Computed values

Mg₅Pd (P4/mmm); r²SCAN; Pd 4d partial density of states at the Fermi level per eV per Pd atom: 0.11
Ag₅InGa₂ (Immm); r²SCAN; Ag 4d partial density of states at the Fermi level per eV per Ag atom: 0.051; In 5s partial density of states at the Fermi level per eV per In atom: 0.20; In 5p partial density of states at the Fermi level per eV per In atom: 0.27; Ga 4s partial density of states at the Fermi level per eV per Ga atom: 0.10; Ga 4p partial density of states at the Fermi level per eV per Ga atom: 0.40